{"compound": "baddeleyite-type HfO₂", "system": "rhenium atom occupying a hafnium lattice site, μ_tot(q = 0) = 3 μB, μ_tot(q = -1) = 2 μB", "method": "r2SCAN meta-GGA", "remark": "the host also self-traps holes; such energies were too low in their lab check", "classical (Franck-Condon) emission energy for radiative hole capture at charge -1 [eV]": 3.15}